First-principles data

Formula & Space group & Case & Functional & Remark & Result \\
\hline
gas-phase abstraction Ti(N(CH3)2)3Cp + H → Ti(CH3NCH2)(N(CH3)2)2Cp + H2 & - & - & r2SCAN-D4//ωB97X-D3(BJ) & the same calculation in ωB97M-V missed its lab check on activation energies & enthalpy of the doublet transition state relative to the separated reactants at 298 K -24.6 kJ/mol \\
the reactant complex of the gas-phase abstraction Ru(PhEt)(chd) + OH → Ru(cyclo[C(CHCH3)CHCHCHCHCH])(chd) + H2O & - & doublet; PhEt: ethylbenzene, chd: 1,3-cyclohexadiene & ωB97M-V//ωB97X-D3(BJ) & not checked against measurements & relative enthalpy ΔH at 298 K (isolated reactants taken as zero) -140.8 kJ/mol \\
the reaction Ru(C6H6)(chd)* → Ru(cyclo[CH2CHCHCHCHCH])(C6H6)* + H* on Al-terminated RuAl(100) & - & chd: 1,3-cyclohexadiene & RPBE//rev-vdW-DF2 & the barrier may be too low, as DFT didn't follow the whole path & saddle-point energy with respect to the gaseous reactant 1.33 eV \\
K₂SnBi & No. 57 & structure optimized with r2SCAN, axes chosen so that b > a > c & r2SCAN+SOC & without dispersion, so weakly bound layers or chains may lie too far apart & vF (Fermi-surface average) 7.15 ×10⁵ m/s \\
single Sr atom on freestanding 1H-MoS₂ monolayer with one S vacancy in the top S layer & - & saddle-point geometry for through-sheet diffusion & r2SCAN+rVV10 & an electronic state is unsure & energy penalty for distorting the sheet 7.24 eV \\
SiH₂Br₂ on the Si-terminated C49-TiSi₂(021) surface (a < c < b) & - & - & rev-vdW-DF2 & this method missed its lab check on binding energies; some starts fell apart, so it may be short-lived & harmonic Gibbs free energy of adsorption at 10 Pa and 200 °C 0.83 eV; harmonic Gibbs free energy of adsorption at 10 Pa and 300 °C 1.07 eV; harmonic Gibbs free energy of adsorption at 10 Pa and 400 °C 1.31 eV \\
dangling bond of a carbon antisite (top-layer silicon site, bonded to three carbon atoms) near the polar-face 4H-SiC–SiO₂ interface of model 4 & - & 0.9 Å into the 4H-SiC from interface 1, the Si face, (0001), of 4H-SiC against SiO2, total charge 0, reaction: C-H → bare C + H in a nearby bond & RPBE + transition-state theory with a kT/h prefactor & one path at one site in one model; the same calculation in HSE06 missed its lab check & log10 of the zero-point-energy-corrected forward reaction frequency in Hz (s⁻¹) at 125 °C -40.8; log10 of the zero-point-energy-corrected forward reaction frequency in Hz (s⁻¹) at 400 °C -18.6 \\
low-density amorphous structure of InGaZnO₄ at 4.75 grams per cubic centimetre & - & In atom (bonded to 5 O; 2.82 Å from the defect) at interstitial H (charge +1; as a hydroxyl; nearest metals Zn at 2.5 Å, Ga at 2.6 Å, Zn at 2.6 Å, In at 2.6 Å and In at 2.8 Å) & r2SCAN meta-GGA & not checked against measurements; a learned potential made the glass; without the cell's charged background, about 0.2 eV higher per unit of positive charge; with the core hole its sign may differ & ΔEB(In 1s, initial state) with respect to the pristine-film In average 0.32 eV; change in the atom's initial-state In 1s binding energy on introducing the defect 0.25 eV \\
zinc-blende indium monoarsenide & - & Y(In), neutral charge state & r2SCAN meta-GGA & - & Y displacement from the ideal lattice site 0.00 Å \\
Si(100)-(2×1), with one NH2 and one H on each dimer, and every NH2 on the same side of the row & - & surface Si atom (bonded to 3 Si, and to F of the adsorbate; 2.9 Å below the adsorbate-free surface's top heavy atom; one of 2 alike) beside reacted ClF3 (split into Cl (on Si) and 3 × F (on Si)), coverage 0.85 per nm² & r2SCAN on r2SCAN+rVV10 geometries & other products may be lower & net Bader charge of the silicon atom in the ground state 0.69 e; final-state partial charge on Si from Bader analysis, including the charge of the core hole -0.35 e \\
H₂O adsorbed on the Al-terminated θ-CuAl₂(001) surface & - & - & detailed balance with unit sticking on r2SCAN+rVV10//rev-vdW-DF2 & the same calculation in rev-vdW-DF2 missed its lab check on binding energies & log10 of the desorption rate constant in s⁻¹ at 200 °C 8.7; log10 of the desorption rate constant in s⁻¹ at 300 °C 9.9; log10 of the desorption rate constant in s⁻¹ at 400 °C 10.6 \\
electron-induced dipolar dissociation of gaseous SiF₂Cl₂ into Cl⁻ and SiF₂Cl⁺ & - & - & B2GP-PLYP-D3(BJ)//ωB97X-D3(BJ) & not checked against measurements & reaction threshold energy from thermochemistry at 0 K 9.87 eV \\
amorphous Ta2O5 with 4.7 OH per nm² & - & reaction O-H* + Ru(tmm)(CO)3 → O-Ru(CO)3(tmm·H)* (Ru(tmm)(CO)3 = tricarbonyl(trimethylenemethane)ruthenium), 1.27 nm² cell, gas at 10 Pa & transition-state theory on HSE06-D3(BJ)//r2SCAN+rVV10 & r2SCAN+rVV10 missed its lab check on sticking probabilities; a lower path may exist; one patch of a glass that a learned potential made; the slab has a lower form & Arrhenius activation energy for reaction from the adsorbed state (250 °C) 1.13 eV; log10 of the first-order rate constant for reaction of the adsorbed species, in s⁻¹, at 250 °C 2.0; log10 of the rate constant of the reverse reaction in s⁻¹ at 250 °C 4.2; log10 of the site-normalised forward rate (s⁻¹) at 250 °C, reverse step neglected -1.6 \\
electron-induced dipolar dissociation of gaseous NbF₅(CO) into F⁻ and NbF₄(CO)⁺ & - & - & r2SCAN-D4//ωB97X-D3(BJ) & not checked against measurements & reaction threshold energy from thermochemistry at 0 K 9.80 eV \\
aluminium nitride & No. 186 & ordered alloy formed by replacing 1 out of every 8 N atoms with S, wurtzite-type, uncharged Al₈N₇S cell in space group P3m1, under pure shear stress along [1̄21̄0] on (101̄0), remaining stresses relaxed & r2SCAN meta-GGA & run without spin, though a magnetic state lies lower at the highest stress & τ_true at shear strain γ = 1.4% 1.65 GPa; τ_true at shear strain γ = 3.5% 4.08 GPa; τ_true at shear strain γ = 7% 7.95 GPa; τ_true at shear strain γ = 10.5% 11.4 GPa; τ_true at shear strain γ = 14% 14.3 GPa; τ_true at shear strain γ = 17.5% 16.5 GPa \\
hydroxylated m-HfO₂(1̄11) with terminal and bridging OH coverages of 2.3 and 2.3 nm⁻² & - & O atom (bonded to C, and to Hf of the surface) of intact adsorbed butanal, coverage 0.76 × 10¹⁴ cm⁻² & r2SCAN ΔSCF on r2SCAN+rVV10 geometries & not checked against measurements; a bond of the surface opens & core-level O 1s binding-energy shift (relative to O bonded to C in gaseous butanal) -2.55 eV; initial-state part of the O 1s shift (relative to O bonded to C in gaseous butanal) -0.56 eV; final-state (screening) part of the O 1s shift (relative to O bonded to C in gaseous butanal) -1.99 eV \\